Simulation summary

| formula | space group | system | functional | phonon frequency below which 50% of the heat is carried for a grain size of 100 nm [1/cm] | phonon frequency below which 90% of the heat is carried for a grain size of 100 nm [1/cm] |
|---|---|---|---|---|---|
| Ba3Er2Cu2PtO10 | C2/m, monoclinic | T/K = 600 | DFT-r2SCAN | 56 | 289 |
| BaMn2(PO4)2 | R-3, rhombohedral | T/K = 600 | r2SCAN+U | 83 | 964 |
| cubic K2LiAlF6 | Fm-3m | at 300 K | DFT-r2SCAN | 84 | 320 |
| layered lithium chromite | - | T/K = 300 | r2SCAN+U | 189 | 333 |